DFT results

At the DFT-LDA level, Sr2Li2HfSe5 (C2/m) (-1% biaxial strain in the (001) plane) shows a calculated band gap of 0.6 eV.
At the HSE06 hybrid DFT level, the strontium silver lead chloride SrAg2PbCl6 (R-3, #148) (+1.5% axial strain in the [1-100] direction) (remark: doubtful: the k-points may have missed a band edge, or a crossing of bands) shows a calculated band gap of 4.6 eV.
According to r2SCAN+rVV10, CoAsO4 (C2/m) (-2.4% biaxial strain in the (100) plane) has an energy relative to the unstrained cell of 21.15 meV/atom and a mean in-plane stress, positive in tension of -14.31 GPa.
At the DFT (PBEsol) level, the lithium copper aluminum sulfide LiCuAl2S4 (I-4, #82) shows an elastic constant C13 of 57.42 GPa, an elastic constant C33 of 94.11 GPa, an elastic constant C44 of 38.94 GPa, a Poisson's ratio (Hill average) of 0.317, a longitudinal speed of sound in a polycrystal of 6.117 km/s and a transverse speed of sound in a polycrystal of 3.169 km/s.